[DFT-r2SCAN] Pd5CuAu4 in P4/mmm, No. 123: absorption of a small sphere in water (400 to 700 nm) = 20 μm²/μm³, absorption of a small sphere in water (700 to 1350 nm) = 5.1 μm²/μm³
[r2SCAN+U] VMo2O6 in P42/mnm, No. 136: absorption of a small sphere in water (400 to 700 nm) = 10 μm²/μm³, absorption of a small sphere in water (700 to 1350 nm) = 16 μm²/μm³
[DFT-r2SCAN] PdPtZn in Pm: absorption of a small sphere in water (400 to 700 nm) = 19 μm²/μm³, absorption of a small sphere in water (700 to 1350 nm) = 4.3 μm²/μm³
[DFT-r2SCAN] Au7Ga3Sn in C2/m, No. 12: absorption of a small sphere in water (400 to 700 nm) = 12 μm²/μm³, absorption of a small sphere in water (700 to 1350 nm) = 3.7 μm²/μm³
[DFT-r2SCAN] SrRhSn4 in Cmcm, No. 63: absorption of a small sphere in water (400 to 700 nm) = 16 μm²/μm³, absorption of a small sphere in water (700 to 1350 nm) = 4.1 μm²/μm³
[DFT-r2SCAN] La2RhZn in P2/m, No. 10: absorption of a small sphere in water (400 to 700 nm) = 16 μm²/μm³, absorption of a small sphere in water (700 to 1350 nm) = 5.2 μm²/μm³
[DFT-r2SCAN] CaNiAl3 in P21/m, No. 11: absorption of a small sphere in water (400 to 700 nm) = 17 μm²/μm³, absorption of a small sphere in water (700 to 1350 nm) = 5.4 μm²/μm³
[DFT-r2SCAN] Fe2IrGe in F-43m: absorption of a small sphere in water (400 to 700 nm) = 16 μm²/μm³, absorption of a small sphere in water (700 to 1350 nm) = 5.2 μm²/μm³
[DFT-r2SCAN] La2Ni6Al in P-3m1, No. 164: absorption of a small sphere in water (400 to 700 nm) = 15 μm²/μm³, absorption of a small sphere in water (700 to 1350 nm) = 4.0 μm²/μm³
[DFT-r2SCAN] Y4Mg5Ni2 in P2/m, No. 10: absorption of a small sphere in water (400 to 700 nm) = 24 μm²/μm³, absorption of a small sphere in water (700 to 1350 nm) = 5.6 μm²/μm³
[DFT-r2SCAN] La2ScMgO in P4/mmm, No. 123: absorption of a small sphere in water (400 to 700 nm) = 22 μm²/μm³, absorption of a small sphere in water (700 to 1350 nm) = 6.3 μm²/μm³
[DFT-r2SCAN] SrCa2Sn9 in P4/mmm: absorption of a small sphere in water (400 to 700 nm) = 8.9 μm²/μm³, absorption of a small sphere in water (700 to 1350 nm) = 1.8 μm²/μm³
[DFT-r2SCAN] TaW4Cr in P4/mmm, No. 123: absorption of a small sphere in water (400 to 700 nm) = 11 μm²/μm³, absorption of a small sphere in water (700 to 1350 nm) = 4.0 μm²/μm³
[DFT-r2SCAN] Sc3ZrPt2 in Pmc21, No. 26: absorption of a small sphere in water (400 to 700 nm) = 17 μm²/μm³, absorption of a small sphere in water (700 to 1350 nm) = 6.1 μm²/μm³
[DFT-r2SCAN] Ba3In8Ge3 in Immm, No. 71: absorption of a small sphere in water (400 to 700 nm) = 14 μm²/μm³, absorption of a small sphere in water (700 to 1350 nm) = 4.1 μm²/μm³
[DFT-r2SCAN] Ni6AlSi in P4/mmm, No. 123: absorption of a small sphere in water (400 to 700 nm) = 16 μm²/μm³, absorption of a small sphere in water (700 to 1350 nm) = 2.7 μm²/μm³